{"formula": "Pu2Pt3", "sg": "#64", "xc": "r2SCAN", "volume [Å³/atom]": 21.2}